Computed values

Compound & Symmetry & System & Theory & Remark & Result \\
\hline
Ge4 S1 Se3 & P-1 & electrons as charge carriers & HSE06 with spin–orbit coupling & - & absolute Seebeck coefficient S(T = 600 K) at doping level N = 1e+18 cm⁻³ -640 μV/K; absolute Seebeck coefficient S(T = 600 K) at doping level N = 1e+19 cm⁻³ -443 μV/K; absolute Seebeck coefficient S(T = 600 K) at doping level N = 1e+20 cm⁻³ -250 μV/K; absolute Seebeck coefficient S(T = 600 K) at doping level N = 1e+21 cm⁻³ -82 μV/K \\
YBiO3 & C2/c & - & r2SCAN meta-GGA & without LO-TO splitting & highest phonon wavenumber at q = 0 (without LO–TO splitting) 622 1/cm \\
β-zirconium(II) iodide & - & - & r²SCAN with spin–orbit coupling & The undoped crystal's own electrons and holes change the coefficient by 10 μV/K or more up to 10¹⁸ per cm³ at 300 K, up to 10²⁰ at 600 K and up to 10²⁰ at 900 K, and the second set's often at heavier doping and lower temperature too. Those values, of which some even have their sign reversed, hang on the gap, and on giving electrons and holes the same relaxation time. r2SCAN usually makes a gap too narrow. HSE06 gives these bands a gap of 0.65 eV & Seebeck coefficient along c at zero doping and T = 300 K 625 μV/K; Seebeck coefficient along c at zero doping and T = 600 K 376 μV/K; Seebeck coefficient along c at zero doping and T = 900 K 288 μV/K \\
Cr2 O6 Pt1 & Pnnm & at 300 K & r²SCAN+U & - & upper cut-off frequency enclosing 50% of the integrated spectral thermal conductivity κ(ω) for 100 nm grains 107 1/cm; upper cut-off frequency enclosing 90% of the integrated spectral thermal conductivity κ(ω) for 100 nm grains 255 1/cm \\